Simulation summary

Pb₂SnCa (space group P4/mmm, #123) | AM05 | electronic density of states near the Fermi level (within about 0.2 eV) 0.353 states/eV per atom
Lu3ZrS4 (space group Pm-3m) | DFT-LDA (remark: doubtful) | electronic density of states near the Fermi level (within about 0.2 eV) 0.581 states/eV per atom
Ni₂CoPtGe₂Si₂ (space group Pm, #6), biaxially strained by -1.5% in the (010) plane | DFT (PBE) | electronic density of states near the Fermi level (within about 0.2 eV) 0.321 states/eV per atom | strain energy E_s 2.713 meV per atom | average in-plane normal stress (+ tensile, − compressive) -2.407 GPa
Zn4S3Se (space group R-3m), at 1.5 GPa | DFT (PBE) | electronic density of states near the Fermi level (within about 0.2 eV) 0.149 states/eV per atom
Sn₃CdO₄ (space group Pmm2, #25), at a pressure of 6 GPa | PBE+D3 (remark: doubtful) | electronic density of states near the Fermi level (within about 0.2 eV) 0.128 states/eV per atom
RuTaN₂ (space group P3m1, #156) | DFT (PBE) | electronic density of states near the Fermi level (within about 0.2 eV) 0.382 states/eV per atom | ⟨v_F⟩ 5.407 10⁵ m/s
RuMo (space group P6̄m2, #187), under uniaxial strain of +2% in the [112̄0] direction | DFT-LDA | electronic density of states near the Fermi level (within about 0.2 eV) 0.934 states/eV per atom | ⟨v_F⟩ 4.929 10⁵ m/s
Al₂Li₃ (space group R3̄m, #166) | SCAN | electronic density of states near the Fermi level (within about 0.2 eV) 0.185 states/eV per atom
MoNiSi (space group F-43m) | DFT (PBEsol) | electronic density of states near the Fermi level (within about 0.2 eV) 1.119 states/eV per atom | ⟨v_F⟩ 2.006 10⁵ m/s | spin polarization near E_F 18.99 % | maximum spin magnetic moment on a single atom 0.756 μB
Mo3Sb2 (space group R-3m), at 3 GPa | RPBE | electronic density of states near the Fermi level (within about 0.2 eV) 0.755 states/eV per atom
AgCo (space group P6̄m2, #187) | r2SCAN meta-GGA | electronic density of states near the Fermi level (within about 0.2 eV) 0.488 states/eV per atom | ⟨v_F⟩ 5.628 10⁵ m/s | spin polarization near E_F -48.66 % | maximum spin magnetic moment on a single atom 1.922 μB
zinc-blende HfN | r²SCAN+rVV10 | electronic density of states near the Fermi level (within about 0.2 eV) 0.302 states/eV per atom | ⟨v_F⟩ 7.814 10⁵ m/s
Cu₂Co₃ (space group P3̄m1, #164), under uniaxial strain of +1.2% in the [0001] direction | BLYP | electronic density of states near the Fermi level (within about 0.2 eV) 0.688 states/eV per atom | spin polarization near E_F -51.81 % | maximum spin magnetic moment on a single atom 1.547 μB
In₂SnS₂Te₂ (space group I4̄m2, #119) | DFT (PBE) (remark: doubtful) | electronic density of states near the Fermi level (within about 0.2 eV) 0.262 states/eV per atom
IrHfCaSrO₆ (space group I4̄, #82) | PW91 | electronic density of states near the Fermi level (within about 0.2 eV) 0.432 states/eV per atom | spin polarization near E_F -55.48 % | maximum spin magnetic moment on a single atom 0.546 μB
W₃TaC₂N₂ (space group Pmm2, #25), biaxially strained by -1% in the (001) plane | DFT (PBEsol) | electronic density of states near the Fermi level (within about 0.2 eV) 0.207 states/eV per atom | strain energy E_s 6.181 meV per atom | average in-plane normal stress (+ tensile, − compressive) -9.525 GPa
NbMoN2 (space group P-3m1), -2% uniaxial strain along [0001] | DFT (PBEsol) | electronic density of states near the Fermi level (within about 0.2 eV) 0.377 states/eV per atom | strain energy E_s 9.784 meV per atom | stress along the uniaxial loading direction (positive for tension) -15.02 GPa
MoTiS₂Te₂ (space group P6̄m2, #187), biaxially strained by +1.5% in the (0001) plane | rev-vdW-DF2 | electronic density of states near the Fermi level (within about 0.2 eV) 0.700 states/eV per atom | strain energy E_s 3.127 meV per atom | average in-plane normal stress (+ tensile, − compressive) 1.287 GPa
Pt₂Co₃Mn₃ (space group P4mm, #99), under biaxial strain of +2% in the (001) plane, other dimensions fixed | r2SCAN meta-GGA (remark: not the ground state) | electronic density of states near the Fermi level (within about 0.2 eV) 0.565 states/eV per atom | spin polarization near E_F -41.62 % | maximum spin magnetic moment on a single atom 3.942 μB | average in-plane normal stress (+ tensile, − compressive) 6.249 GPa
CuCo (space group P3̄m1, #164) | DFT-LDA | electronic density of states near the Fermi level (within about 0.2 eV) 0.636 states/eV per atom | ⟨v_F⟩ 4.183 10⁵ m/s | spin polarization near E_F -45.55 % | maximum spin magnetic moment on a single atom 1.548 μB
NbGe₂Sb (space group R3m, #160) | PBE+SOC | electronic density of states near the Fermi level (within about 0.2 eV) 0.547 states/eV per atom | ⟨v_F⟩ 3.375 10⁵ m/s
In₂B₂N₃P (space group P3m1, #156) | r²SCAN+rVV10 | electronic density of states near the Fermi level (within about 0.2 eV) 0.264 states/eV per atom
TaTiBa₂O₆ (space group P4/mmm, #123), under uniaxial strain of +2.4% in the [001] direction | PW91 | electronic density of states near the Fermi level (within about 0.2 eV) 0.247 states/eV per atom
TiYSi (space group P4/nmm, #129) | WC+SOC | electronic density of states near the Fermi level (within about 0.2 eV) 1.071 states/eV per atom
CsCl-type RuV | DFT (PBEsol) | electronic density of states near the Fermi level (within about 0.2 eV) 1.533 states/eV per atom | ⟨v_F⟩ 3.140 10⁵ m/s | G_Hill 85.44 GPa | Young's modulus E in the Hill approximation 232.4 GPa | elastic stiffness c11 356.9 GPa | elastic stiffness c12 236.8 GPa
NbP (space group P63/mmc) | TPSS | electronic density of states near the Fermi level (within about 0.2 eV) 0.410 states/eV per atom
CaS₃ (space group Pmm2, #25), at a pressure of 0.5 GPa | optB86b-vdW (remark: doubtful) | electronic density of states near the Fermi level (within about 0.2 eV) 0.163 states/eV per atom
3C-RuBaO₃ | r2SCAN meta-GGA | electronic density of states near the Fermi level (within about 0.2 eV) 0.252 states/eV per atom | spin polarization near E_F -50.77 % | maximum spin magnetic moment on a single atom 1.651 μB
MgSiPAs (space group R3m, #160) | PBE+D3(BJ) | electronic density of states near the Fermi level (within about 0.2 eV) 0.387 states/eV per atom | ⟨v_F⟩ 3.396 10⁵ m/s
ordered Zr₀.₅Ti₀.₅Si (space group P2₁/m, #11), biaxially strained by +1.6% in the (001) plane | PBE+SOC | electronic density of states near the Fermi level (within about 0.2 eV) 0.305 states/eV per atom
Mn₂RbKO₃ (space group R3̄m, #166), at a pressure of 3 GPa | DFT-LDA | electronic density of states near the Fermi level (within about 0.2 eV) 0.444 states/eV per atom | spin polarization near E_F -5.63 % | maximum spin magnetic moment on a single atom 3.830 μB
Sn₃CuO₄ (space group P4mm, #99), biaxially strained by -1% in the (001) plane | rev-vdW-DF2 | electronic density of states near the Fermi level (within about 0.2 eV) 0.207 states/eV per atom | strain energy E_s 2.125 meV per atom | average in-plane normal stress (+ tensile, − compressive) -1.975 GPa